First-principles data

Calculations on Au at the Σ3 (112)[1-10] symmetric tilt grain boundary in fcc Cu (substituting for Cu 1.1 Å from the boundary plane, one solute atom per 0.63 nm²) with DFT-r2SCAN (remark: this method missed its lab check) yield an energy change on moving the solute from a substitutional site in bulk Cu to the segregation site of -0.04 eV.